First-principles data

We ran hybrid DFT (HSE06) on the Mn3Ga4(10-11) surface (No. 166) (3.5 Å thick film) and found that its magnetization M is 1.62 μ_B/atom. We ran DFT-PBEsol on the (10-10) surface of MoCo2 (P63/mmc) (4.0 Å film) and found that its workfunction is 4.39 eV.